{"compound": "In-Ga-Zn oxide (amorphous, 2:1:2 metal atomic ratio)", "system": "In atom (neighbours O at 2.09, 2.18, 2.20, 2.22 and 2.33 Å; H at 1.81 Å; nearest metal Zn at 2.89 Å; 1.81 Å from the defect) at an O vacancy holding one H (charge +1; as H on metal; the missing O was bonded to 2 In and 1 Ga; nearest metals In at 2.0 Å, Ga at 2.0 Å, In at 2.1 Å, Ga at 3.2 Å and Zn at 3.6 Å)", "method": "r2SCAN", "remark": "such values missed their lab check, which had only other elements; a learned potential made the glass; includes a lasting rearrangement of the glass", "C_Q(¹¹⁵In) [MHz]": 243, "η_Q": 0.34}
{"compound": "amorphous In-Zn-O with In:Zn = 1:3", "system": "In atom (bonded to 5 O; 2.84 Å from the defect) at interstitial H (charge +1; as a hydroxyl; nearest metals Zn at 2.3 Å, Zn at 2.5 Å, In at 2.8 Å, In at 2.8 Å and In at 3.0 Å)", "method": "HSE06 on r²SCAN geometries", "remark": "such values missed their lab check, which had only other elements; a learned potential made the glass; includes a lasting rearrangement of the glass; the sign means little, as η is near 1", "C_Q(¹¹⁵In) [MHz]": 199}
{"compound": "amorphous In-Ga-Zn oxide (In:Ga:Zn = 1:2:1)", "system": "In atom (bonded to 5 O at 2.07 to 2.27 Å), defect-free, quenched sample 5", "method": "LAK on r²SCAN geometries", "remark": "such values missed their lab check, which had only other elements; a learned potential made the glass", "C_Q(¹¹⁵In) [MHz]": 175}
{"compound": "amorphous In-Ga-O with In:Ga = 2:1", "system": "In atom (bonded to 6 O; 3.37 Å from the defect) at an O vacancy (charge 0; the missing O was bonded to 2 In and 1 Ga; nearest metals Ga at 1.6 Å, In at 2.0 Å, In at 2.6 Å, In at 3.1 Å and In at 3.4 Å)", "method": "HSE06 on r²SCAN geometries", "remark": "such values missed their lab check, which had only other elements; a learned potential made the glass", "C_Q(¹¹⁵In) [MHz]": -194}
{"compound": "amorphous In-Zn-O with In:Zn = 5:1", "system": "In atom (bonded to 6 O at 2.09 to 2.61 Å), defect-free, melt-quenched sample 3", "method": "LAK on r²SCAN geometries", "remark": "such values missed their lab check, which had only other elements; a learned potential made the glass", "C_Q(¹¹⁵In) [MHz]": -254}
{"compound": "In-Ga-Zn oxide (amorphous, 3:2:1 metal atomic ratio)", "system": "In atom (bonded to 5 O at 2.06 to 2.40 Å), defect-free, melt-quenched sample 6", "method": "LAK on r²SCAN geometries", "remark": "such values missed their lab check, which had only other elements; a learned potential made the glass", "C_Q(¹¹⁵In) [MHz]": 137}
{"compound": "amorphous In-Zn-O with In:Zn = 2:1", "system": "In atom (bonded to 5 O; to 6 O without the defect; 2.38 Å from the defect) at an O vacancy (charge +2; the missing O was bonded to 2 In and 2 Zn; nearest metals Zn at 2.1 Å, In at 2.4 Å, Zn at 2.5 Å, In at 2.7 Å and In at 3.2 Å)", "method": "LAK on r²SCAN geometries", "remark": "such values missed their lab check, which had only other elements; a learned potential made the glass", "C_Q(¹¹⁵In) [MHz]": -288}
{"compound": "amorphous InGaZnO4 quenched at 3 K/ps", "system": "In atom (bonded to 5 O; to 4 O without the defect; 3.42 Å from the defect) at an O vacancy (charge +2; the missing O was bonded to 2 Ga and 2 Zn; nearest metals Ga at 2.1 Å, Zn at 2.2 Å, Zn at 2.3 Å, Ga at 2.4 Å and In at 3.4 Å)", "method": "r2SCAN", "remark": "such values missed their lab check, which had only other elements; a learned potential made the glass", "C_Q(¹¹⁵In) [MHz]": -252, "η_Q": 0.80}
{"compound": "In2O3 in the amorphous state", "system": "In atom (bonded to 6 O; 3.85 Å from the defect) at an O vacancy with one H 3.3 Å away (charge -1; as H on metal; the missing O was bonded to 3 In; the metals nearest to the vacant site are In at 1.4 Å, In at 1.9 Å, In at 2.3 Å, In at 3.1 Å and In at 3.8 Å)", "method": "r2SCAN", "remark": "such values missed their lab check, which had only other elements; a learned potential made the glass; metals trap two of the electrons, and in HSE06 such forms are almost never as stable as charge +1", "C_Q(¹¹⁵In) [MHz]": -288, "η_Q": 0.89}
{"compound": "In-Ga-Zn oxide (amorphous, 1:4:1 metal atomic ratio)", "system": "In atom (neighbours O at 2.07, 2.17, 2.27, 2.32 and 2.46 Å; H at 1.75 Å; nearest metal Ga at 2.98 Å; 1.75 Å from the defect) at interstitial H (charge -1; as H on metal; nearest metals In at 1.7 Å, Ga at 2.6 Å, In at 2.7 Å, Ga at 2.8 Å and Zn at 2.8 Å)", "method": "r2SCAN", "remark": "such values missed their lab check, which had only other elements; a learned potential made the glass; usually not the lowest form at this charge", "C_Q(¹¹⁵In) [MHz]": -281, "η_Q": 0.87}
{"compound": "amorphous In-Ga-Zn oxide (In:Ga:Zn = 2:3:1)", "system": "In atom (bonded to 5 O at 2.08 to 2.18 Å), defect-free, quenched sample 7", "method": "r²SCAN with semicore states", "remark": "such values missed their lab check, which had only other elements; a learned potential made the glass", "C_Q(¹¹⁵In) [MHz]": 268}
{"compound": "In-Ga-Zn oxide (amorphous, 5:1:6 metal atomic ratio)", "system": "In atom (bonded to 6 O; 3.31 Å from the defect) at an O vacancy with one H 2.6 Å away (charge -1; as H on metal; the missing O was bonded to 2 In and 2 Zn; the metals nearest to the vacant site are In at 1.6 Å, In at 1.9 Å, Zn at 2.6 Å, Zn at 2.7 Å and Zn at 2.9 Å)", "method": "r2SCAN", "remark": "such values missed their lab check, which had only other elements; a learned potential made the glass; it may ionize in a larger cell; metals trap two of the electrons, and in HSE06 such forms are almost never as stable as charge +1; the sign means little, as η is near 1", "C_Q(¹¹⁵In) [MHz]": -123, "η_Q": 0.96}
{"compound": "amorphous In-Ga oxide (In:Ga = 1:1)", "system": "In atom (bonded to 5 O at 2.05 to 2.28 Å), defect-free, quenched sample 8", "method": "LAK on r²SCAN geometries", "remark": "such values missed their lab check, which had only other elements; a learned potential made the glass", "C_Q(¹¹⁵In) [MHz]": 314}
{"compound": "In-Ga-Zn oxide (amorphous, 10:1:1 metal atomic ratio)", "system": "In atom (bonded to 6 O; 3.65 Å from the defect) at an O vacancy with one H 3.3 Å away (charge -1; as H on metal; the missing O was bonded to 2 Ga and 1 Zn; the metals nearest to the vacant site are Ga at 1.6 Å, In at 2.0 Å, Ga at 2.2 Å, Zn at 3.3 Å and In at 3.7 Å)", "method": "r2SCAN", "remark": "such values missed their lab check, which had only other elements; a learned potential made the glass; it may ionize in a larger cell; metals trap two of the electrons, and in HSE06 such forms are almost never as stable as charge +1; includes a lasting rearrangement of the glass", "C_Q(¹¹⁵In) [MHz]": 284, "η_Q": 0.22}
{"compound": "In-Ga-Zn oxide (amorphous, 2:1:1 metal atomic ratio)", "system": "In atom (bonded to 7 O at 2.13 to 2.62 Å), defect-free, melt-quenched sample 8", "method": "LAK on r²SCAN geometries", "remark": "such values missed their lab check, which had only other elements; a learned potential made the glass", "C_Q(¹¹⁵In) [MHz]": -164}
{"compound": "amorphous In-Ga-O with In:Ga = 3:1", "system": "In atom (bonded to 6 O; 3.68 Å from the defect) at an O vacancy (charge 0; the missing O was bonded to 2 In and 1 Ga; nearest metals In at 1.6 Å, Ga at 1.6 Å, In at 2.3 Å, In at 3.2 Å and Ga at 3.5 Å)", "method": "r2SCAN", "remark": "such values missed their lab check, which had only other elements; a learned potential made the glass", "C_Q(¹¹⁵In) [MHz]": -362, "η_Q": 0.44}